Within DFT (PBEsol), MgHgSn2P4 (I-4) (+1.6% uniaxial strain along [001], other dimensions held) is found to have an energy relative to the unstrained cell of 1.686 meV/atom and a uniaxial stress, positive in tension of 1.349 GPa. ordered MgSe<sub>0.2</sub>Te<sub>0.8</sub> (I-4m2, no. 119) (biaxial ε<sub>∥</sub> = -3%, (001) plane) was studied in PBEsol+SOC, where its energy relative to the unstrained cell equals 6.539 meV/atom and its mean in-plane stress, positive in tension equals -1.137 GPa.